LAK on r2SCAN geometries predicts that an O atom (neighbours Ga at 1.89 Å (which has 4 O), In at 2.05 Å (5 O), In at 2.22 Å (5 O); 1.94 Å from the defect) at an O vacancy holding one H (charge -1; as H on metal; the missing O was bonded to 2 In and 1 Ga; nearest metals Ga at 2.1 Å, Ga at 2.3 Å, In at 2.6 Å, In at 2.8 Å and In at 3.5 Å) in amorphous InGaZnO4 (remark: such values missed their lab check; a learned potential made the glass; it may ionize in a larger cell; metals trap two of the electrons, and in HSE06 such forms are almost never as stable as charge +1) has a C_Q (e²qQ/h) of ¹⁷O of 4.41 MHz and a η (EFG) of 0.29.